DFT results

Compound	Symmetry	System	Theory	Remark	Result
non-crystalline In-Ga oxide of metal composition In:Ga = 1:5	-	O atom (bonded to 2 Ga; to 3 Ga without the defect; 3.54 Å from the defect) at interstitial H (charge +1; as a hydroxyl; nearest metals Ga at 2.3 Å, Ga at 2.4 Å, Ga at 2.5 Å, In at 3.1 Å and In at 3.2 Å)	HSE06 on r2SCAN geometries	such values missed their lab check; a learned potential made the glass	¹⁷O C_Q -5.33 MHz
gas-phase dissociative electron attachment e⁻ + Nb(NtBu)Br → NbBr⁻ + NtBu	-	-	PBE0-D3(BJ)//ωB97X-D3(BJ)	not checked against measurements; a ground state's spin is unsure	Eth (thermochemical, 0 K) 4.07 eV
NiAl	Pm-3m	off-center F on Ni's site	PBEsol	not checked against measurements	E_f − E_f,min for F sites, Ni-rich limit bounded by zero native defect formation energy 0.00 eV; E_f − E_f,min for F sites, Al-rich limit bounded by zero native defect formation energy 0.00 eV; ΔEf relative to the most stable F site (midpoint chemical potentials) 0.00 eV
gas-phase electron-impact dissociative ionization CHF₂OCH₃ + e⁻ → F⁺ + CH₃OCHF + 2e⁻	-	parent molecule: difluoromethyl methyl ether	ωB97M-V//ωB97X-D3(BJ)	-	Eth (thermochemical, 0 K) 22.76 eV
fcc Ag with a Σ19 (331)[11̄0] symmetric tilt grain boundary	-	-	RPBE	the same calculation in r2SCAN missed its lab check	γGB 0.389 J/m²
orthorhombic TiPdGe	Pnma	crystal structure from r2SCAN, cell edges b, a, c in order of increasing length	LAK	its Fermi surface is small, so slight doping could change this greatly	ballistic conductance per unit area across the (111) plane 0.0495 ×10¹⁵ S/m²
rutile TiO₂ with 1 Be_Ti and 1 V_O per 12-f.u. cell	-	most stable configuration found, fully relaxed cell, P1 symmetry, parent rutile axes a ≤ b, monodomain response at 0 K and fixed strain	LDA	the same calculation in r2SCAN+rVV10 missed its lab check; the cell is polar, so this may be a frozen ferroelectric's response; undoped rutile TiO2 comes out much too soft	lowest principal static dielectric constant 75.0; intermediate principal static relative permittivity 81.3; maximum principal static relative permittivity 160
bare, unpassivated amorphous InGaZnO₄	-	Cl atom (bonded to Si; Cl-Si 2.08 Å) of intact adsorbed SiCl4, adsorbed at a surface density of 0.86 × 10¹⁴ per cm²	r2SCAN ΔSCF on r2SCAN+rVV10 geometries	not checked against measurements; one small patch, and a learned potential made the glass; at best metastable, as a reacted form is lower	Cl 2p3/2 CLS vs. Si-bonded Cl in gas-phase SiCl₄ -1.99 eV; initial-state contribution to the Cl 2p3/2 core-level shift relative to Cl bonded to Si in gas-phase SiCl₄ -0.79 eV; Cl 2p3/2 final-state shift (screening part only) vs. Si-bonded Cl in SiCl₄(g) -1.20 eV
I on Se's site in free-standing monolayer 2H-WSe2	-	-	dielectric-dependent range-separated hybrid r2SCAN	such values missed their lab check	transition level ε(+1/0) measured from the VBM 1.52 eV; transition level ε(+1/0) measured down from the CBM 1.05 eV; ε(+1/0) vs. vacuum -4.24 eV; transition level ε(0/−1) measured from the VBM 2.34 eV; transition level ε(0/−1) measured down from the CBM 0.24 eV; ε(0/-1) vs. vacuum -3.43 eV
oxygen interstitial close to the amorphous SiO₂/amorphous InGaZnO₄ interface	-	0.4 Å into the amorphous InGaZnO4 from interface 2, bonded to 1 O + 1 Si at charge +1, bonded to 1 Si + 1 Zn at charge -2	HSE06	one site in one model; the defect moves or rebonds away from this site; this method missed its lab check	17O isotropic hyperfine interaction at the main spin-bearing atom, charge state -1 -55.2 MHz
the gas-phase dissociation MoCl2(NCMe)2 → MoCl2(NCMe) + MeCN	-	NCMe: acetonitrile	r2SCAN-D4//ωB97X-D3(BJ)	not checked against measurements	bond dissociation energy (BDE) at 0 K 0.54 eV
indium(III) phosphide	-	complex of a vacancy on the indium sublattice and aluminum at the indium position, minimum-energy geometry along the jump path	r²SCAN	this method missed its lab check	Ω_rel for q = -3 with EF at the valence-band maximum -31.0 Å³; V_rel (q = -3, EF = CBM) -72.0 Å³
rutile TiO2 with 1 Al for Ti and 1 Ta for Ti in 8 formula units	-	lowest arrangement found, stress-free, space group Cm	r2SCAN+rVV10	not checked against measurements	fractional contribution of oxygen to the valence band edge 0.98; normalised weight w_Ti at the conduction band edge 0.87; normalised weight w_O at the conduction band edge 0.07; normalised weight w_Ta at the conduction band edge 0.06
bare Cu(111)	-	reaction HfCp(NMe2)3 → C11H22HfN3* + H* (by C-H scission; HfCp(NMe2)3 = (cyclopentadienyl)tris(dimethylamido)hafnium) at a full inhibitor layer of CF3COOH (bound by CF3COOH → C2O2F3* + ½ H2; 6.1 per nm²), 1.48 nm² cell	r2SCAN+rVV10	a surface atom is drawn up, over an unknown barrier; an unconfirmed saddle; the inhibitors move aside, over an unknown barrier	Bader charge of the reacting Cu atom at the transition state 0.65 e; Bader charge of the reacting C atom at the transition state 0.47 e; Bader charge of the reacting H atom at the transition state -0.16 e
gas-phase negative ion formation via e⁻ + BCl₃ → BCl₂⁻ + Cl	-	-	CCSD(T)//ωB97X-D3(BJ)	not checked against measurements	Eth (thermochemical, 0 K) 3.61 eV
gas-phase insertion MoH2Cp2 + SiF2 → MoH(SiHF2)Cp2	-	-	transition-state theory with Eckart tunneling on r2SCAN-D4//ωB97X-D3(BJ)	the same calculation in ωB97M-V missed its lab check on rates; part of the path wasn't followed, so the barrier may be higher; may be far slower at low pressure	log10 rate constant (cm3 molecule-1 s-1, 100 °C, high-P limit) -14.5; log10 rate constant (cm3 molecule-1 s-1, 200 °C, high-P limit) -14.5; log10 rate constant (cm3 molecule-1 s-1, 300 °C, high-P limit) -14.5; log10 rate constant (cm3 molecule-1 s-1, 400 °C, high-P limit) -14.4
W on Mo's site beside a vacancy of S in free-standing monolayer 2H-MoS2	-	-	r2SCAN+rVV10	not checked against measurements	binding energy of the complex (neutral defects, isolated defects minus complex) -0.02 eV
tetragonal lanthanum disilicide	I4₁/amd	substitutional C (C_Si) in the off-centre configuration	PBEsol + defect scattering theory	not checked against measurements; a host atom left its site as it relaxed	orientationally averaged specific residual resistivity (dilute limit) 20.5 μΩ cm per at.%
Pca2₁ HfO₂ with 6.25% La on cation sites, compensated by vacancies on 1.56% of O sites	-	(111)-oriented film, ε = 0% (biaxial), one Hf₃₀La₂O₆₃ special quasirandom structure, monodomain, x1 along the long cell axis, x3 along P referenced to fluorite	PBEsol	not checked against measurements	piezoelectric modulus d33,f of a laterally clamped film along the surface normal -2.90 pm/V
gas-phase dissociative ionization e⁻ + EtCOMe → CH3CH2CO + CH3⁺ + 2 e⁻	-	parent molecule: 2-butanone	ωB97M-V//ωB97X-D3(BJ)	-	Eth (thermochemical, 0 K) 13.33 eV
a shorted capacitor of polar (Pca21) Hf0.5Zr0.5O2 (001) between Mo(110) electrodes	-	8 cation planes thick, ordered alloy, bcc Mo strained to fit the film, abrupt single-domain model, polarization counted from cubic fluorite, with Al in place of all the outermost cations and 1/2 O removed for each outermost cation at its top interface, polarized toward the top interface	r2SCAN+rVV10	not checked against measurements	change in conduction band offset at the top electrode relative to the stoichiometric interface -0.46 eV
Sb in place of one Sc atom 2.6 Å below the Al/Sc-terminated Al3Sc(111) surface	-	Sb relaxes off the site	RPBE on rescaled rev-vdW-DF2 geometries	the same calculation in rev-vdW-DF2 missed its lab check on pure metals	formation energy of substitutional Sb at the Sc site relative to SbH₃(g) − 3/2 H₂(g) and Sc(s) 1.60 eV; segregation energy E_seg with respect to the same type of site at a depth of 4.9 Å (negative if this site is favoured) -0.96 eV
an N dangling bond (backed by two Si) near the interface of Si3N4 on the polar faces of GaN	-	5.2 Å into the amorphous Si3N4 from interface 1, the Ga face, (0001), of GaN against Si3N4, total charge 0, reaction: N• + H2 → N-H + H	HSE06	one path at one site in one model; not checked against measurements	EIS − E(DB⁰) − E(H₂, gas) 0.47 eV; transition-state energy relative to the isolated neutral dangling bond and gas-phase H₂ 1.10 eV; energy of the reaction-path end point relative to the neutral dangling bond and H₂ at infinite separation 0.26 eV; reaction energy for infinitely separated reactants and products 0.07 eV
gaseous MoO2(NH2)2	-	-	PBE0-D3(BJ)	-	central-atom-to-ligand Mo-O distance 1.680 Å; central-atom-to-ligand Mo-N distance 1.934 Å; IAO partial charge of the central Mo atom 1.72 e; central-atom Mo charge from Bader charge analysis 2.60 e